First-principles data

r2SCAN+rVV10 gives the reaction TiCl4 → TiCl3* + Cl* (dissociative adsorption) on clean AlN(101̄0) (lateral cell area of 0.93 nm²) (remark: not checked against measurements; other bonds change too; that state lies past the path's highest saddle) an adsorption energy before reaction (negative if bound) of -3.86 eV.
r²SCAN predicts that trimolybdenum silicide (space group Pm3̄n, No. 223) (structure type Cr₃Si, tensile axis ∥ [100], other σij = 0) (remark: past the first instability in r2SCAN) has a relative change in volume ΔV/V0 under 35% tensile strain of 20.7 % and a relative change in volume ΔV/V0 under 37.5% tensile strain of 22.3 %.
HISS gives amorphous gallium zinc oxide (5:1 Ga:Zn) with one O replaced by F (O site, d(Ga–O) = 1.85, 1.86, 1.96 Å in the defect-free cell) (remark: a learned potential made the glass; not checked against measurements; one site in one model; one of its charges may have a lower form; may include the glass's own relaxation; includes a lasting rearrangement of the glass) an Ec − ε(+1/-1) of -0.02 eV.
r²SCAN gives bulk InSb (F-43m) in which 3.12% of the antimony sites are occupied by carbon (impurity density 4.5×10²⁰ cm⁻³) (periodically arranged neutral impurities, cell dimensions from r2SCAN+rVV10 for the undoped crystal, no spin-orbit interaction) (remark: not checked against measurements) a distance of the Fermi level below the top of the valence band when as many holes are added to the undoped host's rigid bands of 0.200 eV and a DOS at the Fermi level in the rigid-band approximation (undoped host, same hole density) of 3.6e+21 per eV per cm³.